Simulation summary

rSCAN gives the AgIn(112̄0) surface [P3m1, trigonal] (9.4 Å film) an electron work function of 4.02 eV.
WC predicts that the (0001) surface of SnGe [P-6m2] (14.1 Å film, hydrogen-capped) has an electron work function of 4.32 eV.
DFT-PBEsol predicts that a 2D slab of Ta₃MoS₈ has an electron work function of 5.99 eV.
DFT (LDA) gives the TiMoN(110) surface [Imma, orthorhombic] (5.9 Å film) an electron work function of 3.30 eV.
DFT-PBEsol gives the (010) surface of TiMo [Cmmm] (11.6 Å film) an electron work function of 4.70 eV.
DFT-PBEsol gives the MoIr(101̄0) surface [R3̄m, rhombohedral] (6.3 Å film) an electron work function of 4.72 eV.
WC predicts that the B1 hafnium carbide(001) surface (9.3 Å film) has an electron work function of 4.04 eV. Experimentally, HfC (Fm-3m) has a work function of 3.4 eV.
BLYP predicts that the TiTaSi₄(010) surface [Amm2, orthorhombic] (3.5 Å film) has an electron work function of 4.10 eV.
WC gives the (0001) surface of ScCd3 [P63/mmc] (9.6 Å film) an electron work function of 4.01 eV.
DFT-PBEsol gives a (0001) slab of vanadium disilicide (about 8 Å thick, with Nb for the outermost V) an electron work function of 3.73 eV.
DFT-PBE predicts that a 2D slab of TaWSe₄ has an electron work function of 5.29 eV.
DFT-PBE predicts that the ZrTa₄C₅(010) surface [Immm, orthorhombic] (9.0 Å film) has an electron work function of 3.43 eV. As measured, Ta0.8Zr0.2C (alloy) has a work function of 4.01 eV (polycrystal, 1800 K, effective work function for A = 120 A/cm2/K2, vacuum hot-pressed, thermionic emission).
DFT (LDA) predicts that the ordered Hf₀.₅Zr₀.₅N(101) surface [I4₁/amd, tetragonal] (8.1 Å film) has an electron work function of 2.88 eV.
DFT-PBE predicts that the PtPdSi₂(100) surface [Pmn2₁, orthorhombic] (5.4 Å film) has an electron work function of 4.68 eV.
DFT-r2SCAN gives the (11-20) surface of Ni2AsSb [P-6m2] (3.8 Å film) an electron work function of 4.55 eV.
DFT-r2SCAN gives a sheet of In2SbCl [P-6m2] (3 layers) (remark: doubtful) an electron work function of 3.43 eV.
PBE+D3(BJ) predicts that a 2D slab of ZrVS₂Se₂ [Pm, monoclinic] (1 layer) (remark: doubtful) has an electron work function of 5.42 eV.
DFT-PBE predicts that the L12 AuPd₃(111) surface (6.8 Å film) has an electron work function of 5.31 eV.
DFT-PBE predicts that the HfNbCrN₃(112̄0) surface [P3m1, trigonal] (4.8 Å film) (remark: doubtful) has an electron work function of 3.63 eV.
DFT-PBE gives the (110) surface of PtCu3 [Pmmm] (4.3 Å film) an electron work function of 5.17 eV.
DFT-PBEsol predicts that the (010) surface of CoNiSi2 [Pmc21] (11.5 Å film) has an electron work function of 4.25 eV.
revPBE gives the ordered W₀.₅Mo₀.₅Si₂(100) surface [C2/m, monoclinic] (3.9 Å film) an electron work function of 4.34 eV.
DFT-PBE predicts that a (001) film of NiS (about 14 Å thick) has an electron work function of 5.19 eV.
DFT-PBEsol predicts that the TiNbRu₂(110) surface [Fm3̄m, cubic] (4.4 Å film) has an electron work function of 4.38 eV.
DFT-r2SCAN gives the Ni₃Sn(100) surface [Pmmn, orthorhombic] (8.4 Å film) an electron work function of 4.80 eV.
DFT-PBE gives the Nb₂CN(112̄0) surface [R3̄m, rhombohedral] (4.7 Å film) an electron work function of 3.98 eV.
PBE+D3(BJ) predicts that a 2D slab of α-titanium tribromide (2 layers) has an electron work function of 4.96 eV.
PBE+rVV10L gives a (110) film of PtAl (about 13 Å thick, with Ge for the outermost Al) an electron work function of 4.58 eV.
DFT-r2SCAN gives a 2D slab of HfSeTe [P3m1, trigonal] (3 layers) an electron work function of 4.83 eV.
DFT-PBEsol gives the ordered Ge₀.₅Si₀.₅C(112̄0) surface [R3m, rhombohedral] (4.7 Å film) an electron work function of 5.03 eV.
DFT-PBEsol predicts that a 2D slab of GaAlO₃ [R3m, rhombohedral] (2 layers) (remark: doubtful) has an electron work function of 4.25 eV.
DFT-PBE gives the (100) surface of Pd4GeSi [C2/m] (13.2 Å film) an electron work function of 4.38 eV.